Calculated properties

DFT (PBEsol) run on (0 1 0)-oriented orthorhombic ordered Ta0.5Nb0.5Au surface (#35), 6.3 Å film finished: D(E) averaged from about 0.2 eV below to about 0.2 eV above EF = 0.803 states/eV per atom
HSE03+SOC run on hexagonal CrMo2WN4 (#187) finished: calculated VBM–CBM gap = 0.00 eV
DFT (r2SCAN) run on cubic Pd3Zr (#221) finished: a-axis lattice constant = 4.002 Å
r²SCAN+SOC run on CdHg3SeTe3 (Amm2), Bi substituting for Hg (next to 1 Se and 3 Te), 1 in 12 (remark: doubtful: it includes the strain energy of another functional's geometry) finished: energy of substitution = 1.25 eV